First-principles data

Formula  Symmetry  Theory  Remark  Alloy formation enthalpy from the P3m1 parent compounds B$_{2}$NP and B$_{2}$NAs [meV atom⁻¹]
B6N3AsP2  P31m  AM05  doubtful: it includes the strain energy of another functional's geometry  -0.723
As2 B6 N3 P1  #157  MACE-MPA-0 (machine-learned potential)  doubtful: the cell and its end members may not have kept one structure  6.882